RPBE//r2SCAN+rVV10 gives the reaction O-H* + HfBr4 → O-HfBr3* + HBr (first ligand exchange) on α-cristobalite SiO<sub>2</sub>(101) terminated by 4.9 non-geminal single silanol groups per nm² (1.63 nm² supercell) (remark: r2SCAN+rVV10 missed its lab check on barriers; a lower path may exist) an E<sub>a</sub>,rev (largest minimum-to-saddle rise) of 0.68 eV. rev-vdW-DF2//r2SCAN+rVV10 predicts that the etch step ClF(g) → Cl (on the site's neighbour Si and a further Si) + F (on the site's own Si), with the surface's Si-Si parted, and Si-Cl formed (the first reaction of ClF near the Si-Si dimer bond of (*Si)2(*SiCl)SiCl) on Si(100)-(2×1):Cl with one Cl per dimer atom (cell area 1.18 nm²) (remark: r2SCAN+rVV10 missed its lab check on barriers; a ligand bridges two atoms, which the equation doesn't show; a state is metallic, and so sensitive to the k-mesh; another bond may react more easily) has an E<sub>a</sub> (reverse) of 2.88 eV.